Calculated properties

RuIn2 [Fddd] by MVS → near-Fermi-level density of states (DOS, window half-width ≈ 0.2 eV) 0.108 states/eV per atom
lanthanum thallium selenide (La5TlSe4) [No. 87] by SG4 → near-Fermi-level density of states (DOS, window half-width ≈ 0.2 eV) 0.480 states/eV per atom